compound & space group & case & method & remark & calculated band gap [eV] \\
\hline
I6 Mn1 Sr2 & P$\bar{3}$1m & - & HSE06 & - & 4.1 \\
Ruddlesden-Popper Ba$_{2}$SnO$_{4}$ & - & +1% axial strain in the [001] direction & mBEEF & - & 3.3 \\
As2 Bi1 Cd2 Sb1 Sn2 & C2 & +1.2% axial strain in the [100] direction & HSE06 & doubtful: the gap is so narrow that the bands may be crossed or inverted & 0.1 \\
FeNi5 & Cmmm & on the lattice of PdNi5 & r²SCAN+rVV10 & - & 0.0 \\